Task: estimate the r²SCAN+rVV10 result for polar orthorhombic (Pca21) HfO2 ((111) film at -3% biaxial strain, uniform polarization reversal with oxygen crossing the cation planes, through Pbcm).
Answer: mean anion displacement between the two polarization states, relative to the cations 0.639 Å and effective charge of an anion over its travel -2.04 e

Task: estimate the LAK with a full core hole on r²SCAN geometries result for an O atom (of a hydroxyl; neighbours Zn at 2.12 Å (which has 4 O), In at 2.17 Å (5 O), In at 2.21 Å (6 O); H at 0.986 Å; 0.99 Å from the defect) at interstitial H (charge +1; as a hydroxyl; nearest metals In at 2.5 Å, Zn at 2.6 Å, In at 2.6 Å, Zn at 2.7 Å and Ga at 2.9 Å) in low-density amorphous InGaZnO4 (5.53 g/cm³) (broadening = 1 eV, energy calibrated to expt. ZnO peak) (remark: not checked against measurements; a learned potential made the glass; includes a lasting rearrangement of the glass).
Answer: X-ray absorption cross section at the single peak of the oxygen K edge 1.23 Mb

Q: What does DFT-r2SCAN give for an O atom (bonded to 1 In, 1 Ga and 1 Zn; 2.88 Å from the defect) at interstitial H (charge -1; as H on metal; nearest metals In at 1.8 Å, Zn at 1.9 Å, Zn at 1.9 Å, Zn at 2.3 Å and Ga at 3.2 Å) in amorphous In-Ga-Zn oxide (In:Ga:Zn = 2:1:1) (remark: not checked against measurements; a learned potential made the glass; usually not the lowest form at this charge; without the cell's charged background, about 0.2 eV higher per unit of positive charge; with the core hole its sign may differ)?
A: The initial-state contribution to the O 1s binding energy shift from the average over O atoms in the defect-free film is -0.09 eV and the initial-state ΔBE(O 1s) vs. the same atom without the defect is 0.07 eV.

Q: What does DFT-r2SCAN give for a three-coordinated Si dangling-bond site (all three neighbours O) near the interface of SiO2 on a Si(001) substrate, interface model 3 (3.6 Å into the amorphous SiO2 from interface 2, total charge 0, reaction: Si• + NH3 → Si-NH2 + H) (remark: one path at one site in one model; the bonds that change differ from those named; the products have a lower arrangement; not checked against measurements)?
A: The reverse activation energy is 0.27 eV.

Task: estimate the HSE06+D3(BJ)//r²SCAN+rVV10 result for a 2-atom Ru cluster on bare Si(100), with buckled dimers (p(2×2)) (lowest form found, including any reaction with the surface) (remark: the same calculation in r2SCAN+rVV10 missed its lab check; it reacts with the surface, and a lower structure may well be missing; the program warned about an electronic state).
Answer: binding energy per atom relative to isolated adatoms (positive = bound) 0.71 eV and average energy per atom needed to remove all atoms of the cluster from the surface to vacuum as free atoms 4.97 eV

Q: What does optB88-vdW//rev-vdW-DF2 give for conversion of surface-bound cyclo[CCCH2CH2CCHCH2CH] to cyclo[CCCH2CH2CCCH2CH] by O adatoms, with OH* as co-product, on Ir(111) (remark: the same calculation in rev-vdW-DF2 missed its lab check)?
A: The activation energy relative to the separately adsorbed reactants is 1.44 eV.

Task: estimate the ωB97M-V//ωB97X-D3(BJ) result for the gas-phase dissociation TaCl4(OtBu)⁺ → TaCl4⁺ + OtBu (remark: not checked against measurements).
Answer: fragmentation energy at 0 K 1.89 eV

Q: What does r²SCAN+rVV10 give for the reaction HfCp(NMe2)3 → Hf(C5H5)(NMe2)2* + NMe2* (HfCp(NMe2)3 = (cyclopentadienyl)tris(dimethylamido)hafnium) at a full inhibitor layer of methanesulfonic acid (bound by MeSO3H → CH3SO3* + ½ H2; 5.4 per nm²), less one molecule per cell, on clean Cu(111) surface (simulation cell cross-section 1.48 nm²) (remark: an unconfirmed saddle; the inhibitors move aside, over an unknown barrier; the reference layer relaxed to a lower form)?
A: The d(Hf–N) of the reacting pair at the TS is 3.21 Å, the d(Hf–Cu) of the reacting pair at the TS is 3.38 Å and the d(N–Cu) of the reacting pair at the TS is 2.56 Å.

Q: What does HSE06-D3(BJ)//r²SCAN+rVV10 give for the etch step (*C)3SiH + H2O(g) → (*C)3Si(OH) + H2(g) (H2O replacing H) on H-terminated 4H-SiC(0001) (one H per surface Si atom) (supercell cross-section 0.98 nm²) (remark: not checked against measurements; on the hexagonally stacked one of this polytype's two terraces)?
A: The initial-state adsorption energy Ead (negative for binding) is -0.12 eV, the relative energy of the separated products (separated reactants = 0) is -0.81 eV, the energy of the adsorbed products relative to the separated reactants is -0.87 eV and the E_des of the gaseous product is 0.07 eV.

Q: What does DFT-r2SCAN give for a Ga atom (bonded to 4 O; 3.80 Å from the defect) at an O vacancy (charge 0; the missing O was bonded to 1 Ga and 3 Zn; nearest metals Ga at 1.6 Å, Zn at 1.8 Å, Zn at 2.5 Å, Zn at 2.7 Å and Ga at 3.6 Å) in Ga-Zn-O in the amorphous phase (Ga:Zn at. ratio 1:1) (remark: not checked against measurements; a learned potential made the glass; with the core hole its sign may differ)?
A: The initial-state contribution to the Ga 1s binding energy shift from the average over Ga atoms in the defect-free film is -0.15 eV and the initial-state ΔBE(Ga 1s) vs. the same atom without the defect is -0.01 eV.

Task: estimate the B2GP-PLYP-D3(BJ)//ωB97X-D3(BJ) result for the gas-phase dissociative ionization e⁻ + AlH2(OtBu) → AlH2⁺ + OtBu + 2 e⁻ (remark: not checked against measurements).
Answer: thermochemical threshold at 0 K 12.12 eV

Task: estimate the rev-vdW-DF2 result for the reaction SiHBr2* → SiHBr* + Br* on Si-terminated TaSi2(10-12) (remark: not checked against measurements; the surface itself rearranges).
Answer: ΔE_rxn (species adsorbed separately) -0.78 eV

Q: What does DFT-r2SCAN give for an O atom (bonded to 2 In and 2 Zn; 2.57 Å from the defect) at an O vacancy (charge +2; the missing O was bonded to 4 In; nearest metals In at 2.1 Å, In at 2.2 Å, In at 2.4 Å, In at 2.8 Å and Zn at 3.0 Å) in In-Zn-O in the amorphous phase (In:Zn at. ratio 1:2) (remark: such values missed their lab check; a learned potential made the glass; includes a lasting rearrangement of the glass)?
A: The ¹⁷O quadrupolar coupling constant C_Q is 3.65 MHz and the electric-field-gradient (EFG) asymmetry η is 0.40.

Q: What does ωB97M-V//PBE0-D3(BJ) give for the gas-phase reaction ZnMeEt → ZnHMe + C2H4 (remark: not checked against measurements)?
A: The enthalpy of reaction at 298 K is 99.2 kJ mol⁻¹, the Gibbs free energy change of the reaction at 298 K and 1 bar is 62 kJ mol⁻¹, the Gibbs free energy change of the reaction at 500 K and 1 bar is 36 kJ mol⁻¹ and the Gibbs free energy change of the reaction at 700 K and 1 bar is 9 kJ mol⁻¹.

Task: estimate the ωB97X-D3(BJ) result for the gas-phase conversion of Ni(CH2CHCH2)2 to Ni(CH2CHCH2)(HCOO) via protonolysis by HCOOH with release of CH3CHCH2.
Answer: activation entropy ΔS‡ at 298 K and 1 bar for the singlet pathway from isolated reactants -170.7 J/(mol K) and zero-point energy correction to the activation enthalpy from separated reactants (singlet pathway) -6.3 kJ mol⁻¹

Task: estimate the r²SCAN+rVV10 result for (Y, Ta)-codoped t-Hf0.5Zr0.5O2 (P42/nmc) with dopants on 3.12% and 3.12% of cation sites, respectively (zero stress, one Hf15Zr15YTaO64 special quasirandom structure (SQS)) (remark: not checked against measurements).
Answer: polycrystalline bulk modulus in the Hill approximation 190 GPa and Hill-averaged shear modulus 53 GPa

Q: What does DFT-r2SCAN give for an O atom (bonded to 1 Ga and 2 Zn; 2.88 Å from the defect) at interstitial H (charge +1; as a hydroxyl; nearest metals Ga at 2.4 Å, Zn at 2.5 Å, Zn at 2.5 Å, Zn at 2.6 Å and Zn at 2.8 Å) in Ga-Zn-O in the amorphous phase (Ga:Zn at. ratio 1:2) (remark: not checked against measurements; a learned potential made the glass; includes a lasting rearrangement of the glass; without the cell's charged background, about 0.2 eV higher per unit of positive charge; with the core hole its sign may differ)?
A: The initial-state contribution to the O 1s binding energy shift from the average over O atoms in the defect-free film is -0.51 eV and the initial-state ΔBE(O 1s) vs. the same atom without the defect is 0.02 eV.

Task: estimate the LAK on r²SCAN geometries result for a Ga atom (bonded to 4 O; 3.42 Å from the defect) at interstitial H (charge -1; as H on metal; nearest metals Ga at 1.6 Å, Ga at 2.6 Å, Ga at 3.1 Å, Ga at 3.2 Å and Ga at 3.3 Å) in In-Ga-O in the amorphous phase (In:Ga at. ratio 1:5) (remark: such values missed their lab check; a learned potential made the glass; usually not the lowest form at this charge; the sign means little, as η is near 1).
Answer: gallium-71 quadrupolar coupling C_Q 20.4 MHz

Q: What does ωB97M(2)//PBE0-D3(BJ) give for the gas-phase reaction Sc(hmds)3 → Sc(hmds)2 + hmds (hmds: bis(trimethylsilyl)amido) (remark: not checked against measurements)?
A: The BDE_298 is 484.8 kJ mol⁻¹.

Q: What does ωB97M-V/C-PCM//B3LYP-D4 give for the aqueous oxidation of the Si-H bond of Si(NH2)3-H (a cluster model of hydrogen-rich nitride or polysilazane) by HO2⁻ (extra explicit H2O: 3, etchant: 1 mol/L, reaction type: multistep oxidation) (remark: this method missed its lab check; probably too high, as this functional overestimates saddles with a long O-O bond)?
A: The second transition-state free energy at 25 °C for oxygen–hydrogen bond formation with hydrogen transfer and cleavage of the Si–H and O–O bonds, referenced to infinitely separated reactants is 67.7 kJ mol⁻¹.

Task: estimate the ωB97M-V//ωB97X-D3(BJ) result for gas-phase elimination of an atomic hydrogen anion from BHBr2⁻ to leave BBr2 (remark: not checked against measurements).
Answer: fragmentation energy at 0 K 4.19 eV

Task: estimate the RPBE result for the Σ39 (111) twist grain boundary in fcc Al (remark: not checked against measurements).
Answer: work of separation into two free surfaces 1.26 J/m²

Task: estimate the B2GP-PLYP-D3(BJ)//ωB97X-D3(BJ) result for gaseous In(O2CH)3 (name: tris(formato)indium) (remark: not checked against measurements).
Answer: VIE 11.20 eV, AIE (cation rearranges) 10.36 eV, EA (adiabatic) 1.31 eV and E(neutral) − E(anion) at the anion's equilibrium geometry 3.36 eV

Task: estimate the r²SCAN+SOC + Boltzmann transport with a constant relaxation time result for lutetium nickel borocarbide in I4/mmm (r2SCAN-relaxed structure) (remark: the same calculation in r2SCAN missed its lab check on Hall coefficients for a constant mean free path).
Answer: ordinary low-field Hall coefficient RH for B ∥ a at 295 K (negative for electrons) -1.49 ×10⁻¹⁰ m³/C, low-field ordinary Hall coefficient RH at 295 K for B ∥ c -1.68 ×10⁻¹⁰ m³/C and orientationally averaged weak-field ordinary Hall coefficient at 295 K -1.55 ×10⁻¹⁰ m³/C

Q: What does PBE0-D3(BJ)//ωB97X-D3(BJ) give for the gas-phase ion-pair formation e⁻ + SnCl3(StBu) → SnCl3⁻ + StBu⁺ (rearranged) + e⁻ (remark: not checked against measurements)?
A: The thermochemical threshold at 0 K is 5.09 eV.

Q: What does TASK give for the H interstitial near the SiO2/4H-SiC(1-100) interface (0.9 Å inside a-SiO2 from interface 1, O coordination number 1 (q = +1) and 1 (q = -1)) (remark: one site in one model; shallow levels aren't counted; the H stays a proton, with its electrons on the stack's own atoms)?
A: The favoured charge state with the Fermi energy at the 4H-SiC VBM is 1 e and the q(EF = EC), 4H-SiC is -1 e.

Q: What does DFT-r2SCAN give for NiSi2P3 in Imm2 (r2SCAN-optimized geometry with lattice parameters a < c < b)?
A: The ballistic conductance per unit area across the (111) plane is 0.275 ×10¹⁵ S/m².

Task: estimate the DFT-r2SCAN result for Ga_Si at the (110) stacking fault in moly disilicide in I4/mmm (one half-crystal displaced by 1/4[1-11] relative to the other) (remark: not checked against measurements).
Answer: segregation energy at the site closest to the fault plane (negative = bound) -0.099 eV

Task: estimate the PBE0-D3(BJ)//ωB97X-D3(BJ) result for the gas-phase ion-pair formation e⁻ + MoO2(OMe)2 → MoO2(OMe)⁻ + OCH3⁺ (rearranged) + e⁻ (remark: not checked against measurements).
Answer: thermochemical threshold at 0 K 9.70 eV

Q: What does DFT-r2SCAN give for wurtzite AlN with Y on 33.3% of the cation sites ((0001) film at +2% biaxial strain, one quasi-random Al32Y16N48 cell) (remark: not checked against measurements)?
A: The static relative permittivity εr normal to c at constant strain is 10.83 and the static dielectric constant along c at fixed strain is 14.86.

Q: What does DFT-PBEsol give for anatase TiO2:Te (1 Te_Ti per 8 f.u.) (stress-free, space group Cm, the ideal anatase cell's axes a ≤ b, single domain at 0 K and fixed strain) (remark: the same calculation in r2SCAN+rVV10 missed its lab check; functionals disagree on whether it's polar; the cell is polar, so this may be a frozen ferroelectric's response; the gap is narrow, which makes responses unsure)?
A: The lowest principal static dielectric constant is 31.1, the intermediate principal static relative permittivity is 87.5 and the static dielectric constant εs (largest principal component) is 89.8.

Q: What does r²SCAN+rVV10//rev-vdW-DF2 give for the reaction NH3* → NH2* + H* on Mo(110) precovered with 1.1 C6H6 per nm² (1.75 nm² cell) (remark: the same calculation in rev-vdW-DF2 missed its lab check on clean surfaces' barriers; any barrier to entering the layer is left out)?
A: The transition-state energy referenced to the vapour-phase reactant is -0.32 eV.